Simulation summary

DFT-PBEsol run on monoclinic Al2Ga3InN6 (Cm), under biaxial strain of -1% in the (001) plane finished: electron band mass = 0.20 m₀
DFT-r2SCAN run on β-Mn2O7V2 finished: electron band mass = 1.45 m₀
DFT-PBE run on cubic AuCa2N (Fm-3m), under 5 GPa pressure (remark: doubtful: the gap is so narrow that the bands may be inverted) finished: electron band mass = 0.13 m₀
rSCAN run on AlGa3O6 (Cm) finished: electron band mass = 0.30 m₀
DFT-PBEsol run on rhombohedral Al2BaHfO6 (R32) finished: electron band mass = 0.54 m₀
DFT (LDA) run on tetragonal MoO6W (P42_12) (remark: doubtful) finished: electron band mass = 0.20 m₀
DFT-PBEsol run on Mo2S3Se (P3m1), +3% biaxial strain in the (0001) plane, other dimensions held (remark: doubtful: the gap is so narrow that the bands may be inverted) finished: electron band mass = 0.58 m₀
DFT-r2SCAN run on rhombohedral O3Sc2 (R3m), under uniaxial strain of +1.2% in the [11-20] direction (remark: doubtful) finished: electron band mass = 0.86 m₀
GLLB-SC run on Ga3P2As (P3m1), +5.4% shear strain between [1-100] and [0001] finished: electron band mass = 0.19 m₀
DFT-r2SCAN run on monoclinic AlGaP2 (Cm), under uniaxial strain of +2.4% in the [010] direction finished: electron band mass = 0.34 m₀
DFT (LDA) run on Tl2BiAsSnS6 (P3), on the lattice of K2BiAsSnS6 finished: electron band mass = 0.58 m₀
DFT (LDA) run on CdIn2Se2Te2 (C2), +3% uniaxial strain along [100], other dimensions held finished: electron band mass = 0.08 m₀